WC gives the (110) surface of ZrTiSi4 (F222) (4.3 Å film) a work function of 3.35 eV.
RPBE predicts that Zr3CN2(10-10) (P-3m1) (5.6 Å film) has a work function of 3.39 eV.
PBE+D3(BJ) predicts that a sheet of TiSnS2Se2 (Cm) (1 layer) (remark: doubtful) has a work function of 5.81 eV.
PBE+D3(BJ) predicts that a sheet of NbSSe (P3m1) (3 layers) (remark: doubtful) has a work function of 4.90 eV.
DFT-PBEsol predicts that the (10-10) surface of NiAs-type VP (P63/mmc) (10.7 Å film) has a work function of 4.80 eV.
DFT-r2SCAN gives ThNi(100) (Pnma) (20.8 Å film) a work function of 2.61 eV.
DFT-PBE gives WGeSi(110) (I4mm) (18.4 Å film) a work function of 4.31 eV.
DFT-PBEsol gives ullmannite-type PdSbS(001) (6.3 Å film) a work function of 4.82 eV.
DFT-PBEsol predicts that Cr2PAs(100) (Pmn21) (7.8 Å film) (remark: doubtful) has a work function of 4.52 eV.
rSCAN gives Si3GeC2(010) (Cc) (5.0 Å film) a work function of 5.29 eV.
DFT-PBEsol predicts that germanium diselenide(110) (Pa-3) (7.2 Å film) has a work function of 4.81 eV.
DFT-PBEsol gives Ga3AsSb2(11-20) (P3m1) (6.3 Å film) a work function of 4.74 eV.
DFT-PBEsol gives the (100) surface of PtPdGeSi (Pmn21) (3.6 Å film) a work function of 4.79 eV.
DFT-PBE gives HfTiRuCu(110) (P4mm) (8.8 Å film) a work function of 4.15 eV.
DFT (LDA) predicts that cadmium tin arsenide(11-20) (R-3m) (8.0 Å film) has a work function of 4.79 eV.
DFT-r2SCAN predicts that RuCuAl(110) (F-43m) (4.0 Å film) has a work function of 4.24 eV.
DFT (LDA) predicts that a sheet of MoAsBr (R3m) (4 layers) (remark: doubtful) has a work function of 5.86 eV.
DFT-r2SCAN gives a neutral Te vacancy (site 4 of 6) in a sheet of Bi2InSbTe6 (20-atom cell) a work function of 4.52 eV.
PW91 gives PtCu(11-20) (P-6m2) (8.2 Å film) a work function of 4.73 eV.
rev-vdW-DF2 gives Au3Cu(110) (P4/mmm) (8.1 Å film) a work function of 5.33 eV.
DFT (LDA) gives a sheet of LuTaS2Se2 (Pm) (1 layer) a work function of 5.94 eV.
MS2 predicts that a (010) film of TiGeSi (about 8 Å thick (on the ordered crystal's own axes), with Ta for the outermost Ge) has a work function of 3.90 eV.
rev-vdW-DF2 gives WMoN2(100) (Imm2) (8.6 Å film) a work function of 4.67 eV.
DFT-PBE predicts that a sheet of BiNbSe4 has a work function of 5.47 eV.